First-principles data

LAK on r²SCAN geometries predicts that an O atom (bonded to 2 In, 1 Ga and 1 Zn; 3.61 Å from the defect) at interstitial H (charge -1; as a hydroxyl; nearest metals Ga at 2.4 Å, Ga at 2.5 Å, Zn at 2.5 Å, Ga at 2.8 Å and In at 2.8 Å) in a-InGaZnO4 cooled at a rate of 3 × 10¹² K/s (remark: such values missed their lab check; a learned potential made the glass; the structure isn't a minimum in HSE06; metals trap two of the electrons, and in HSE06 such forms are almost never as stable as charge +1; includes a lasting rearrangement of the glass) has a ¹⁷O quadrupole coupling C_Q (eQV_zz/h) of -1.63 MHz.